{"compound": "Al4SiO4", "space_group": "Cmc21", "method": "LDA", "remark": "doubtful: it includes the strain energy of another functional's geometry", "formation energy [eV per atom]": -2.3}
{"compound": "Mn2GeCl6", "space_group": "C2/m", "system": "two-up, two-down spin sequence", "method": "rVV10", "calculated band gap [eV]": 2.1}
{"compound": "Ni3S", "space_group": "C2/m", "system": "under an applied pressure of 5 GPa", "method": "SOGGA", "volume [Å³ per atom]": 11}
{"compound": "NaHSe", "space_group": "P21/m", "system": "shear strain of +1.5% between the [001] and [010] directions", "method": "r2SCAN", "remark": "doubtful", "hole mass (harmonic mean over directions) [m_e]": 0.754}
{"compound": "TiMo3As8", "space_group": "Pm", "method": "r2SCAN", "mean distance from the As site to its first shell of neighbours [Å]": 2.808}
{"compound": "BaMn2In2", "space_group": "I4/mmm", "method": "PBEsol", "density of states within about 0.2 eV of the Fermi level [states/eV per atom]": 1.076, "largest spin moment on one atom [μB]": 3.864}
{"compound": "Au5Zn4Al", "space_group": "P4/mmm", "method": "r2SCAN+SOC", "calculated band gap [eV]": 0.0}
{"compound": "Ca3SnF2", "space_group": "Cmcm", "system": "under an applied pressure of 1.5 GPa", "method": "HSE06", "volume [Å³ per atom]": 22}